Simulation summary

- IrO2 (P42/mnm), P substituting for Ir, 1 in 8: DFT-HSE06 D(E) averaged from about 0.4 eV below to about 0.4 eV above E$_{F}$ 0.265 states/eV per atom
- LaOsGe$_{3}$ (I4mm, no. 107), point defect Sn$_{\mathrm{Ge}}$ (6-fold site), with 16.7% tin: DFT-PBEsol D(E) averaged from about 0.4 eV below to about 0.4 eV above E$_{F}$ 0.383 states/eV per atom
- LaPd9In2 (P4/mmm): HSEsol D(E) averaged from about 0.4 eV below to about 0.4 eV above E$_{F}$ 0.392 states/eV per atom
- Ba$_{10}$AsP$_{5}$ (Amm2, no. 38): DFT-PBEsol D(E) averaged from about 0.4 eV below to about 0.4 eV above E$_{F}$ 0.418 states/eV per atom
- Ti$_{3}$Ni$_{4}$ (R$\bar{3}$, no. 148), point defect Rh$_{\mathrm{Ni}}$ (14-fold site), sublattice concentration 1/16: DFT-PBEsol D(E) averaged from about 0.4 eV below to about 0.4 eV above E$_{F}$ 0.849 states/eV per atom
- RuPd$_{3}$SiGe$_{3}$ (Pm, no. 6): DFT (LDA) D(E) averaged from about 0.4 eV below to about 0.4 eV above E$_{F}$ 0.327 states/eV per atom
- TaNb2WCo8 (P3m1): DFT-PBEsol D(E) averaged from about 0.4 eV below to about 0.4 eV above E$_{F}$ 1.481 states/eV per atom
- LaZnAl (P4/nmm, no. 129), point defect In$_{\mathrm{Al}}$, sublattice concentration 1/8: optB86b-vdW D(E) averaged from about 0.4 eV below to about 0.4 eV above E$_{F}$ 0.827 states/eV per atom
- SrLa$_{2}$Rh$_{9}$ (R$\bar{3}$m, no. 166), point defect V$_{\mathrm{Rh}}^{0}$ (site 1 of 3), 36 atoms per supercell: DFT-PBEsol D(E) averaged from about 0.4 eV below to about 0.4 eV above E$_{F}$ 1.057 states/eV per atom
- Sn5Te6 (C2/m), P substituting for Te (site 1 of 3), 1 in 18: HISS D(E) averaged from about 0.4 eV below to about 0.4 eV above E$_{F}$ 0.438 states/eV per atom
- TaMoRhCo (Fmmm, no. 69): DFT-PBEsol D(E) averaged from about 0.4 eV below to about 0.4 eV above E$_{F}$ 0.864 states/eV per atom, isotropic shear modulus μ (Hill approximation) 88.52 GPa, aggregate Young's modulus Y (VRH) 239.2 GPa, highest Gamma-point phonon wavenumber of the calculated cell 259.5 cm-1, ΔE$_{mix}$ vs. Pmmm Mo$_{2}$RhCo and Pmmm Ta$_{2}$RhCo -12.46 meV per atom, VRH Poisson's ratio 0.351
- VNi$_{2}$Si$_{3}$ (P$\bar{4}$m2, no. 115), point defect Nb$_{\mathrm{V}}$, sublattice concentration 1/4: r²SCAN+SOC D(E) averaged from about 0.4 eV below to about 0.4 eV above E$_{F}$ 0.551 states/eV per atom